Simulation summary

Task: estimate the r2SCAN+rVV10 result for F-covered Rh(100) at a coverage of 10.5 F atoms/nm², starting from the clean surface (1.15 nm² cell) (remark: its electronic state is in doubt).
Answer: broken back-bond count per simulation cell 0

Q: What does r2SCAN+rVV10 give for initially bare hexagonal La2O3(0001), after adsorbing 11.6 HF per nm² (1.20 nm² cell) (remark: a rebuilt layer, which a real surface needn't reach)?
A: The broken back-bond count per simulation cell is 35.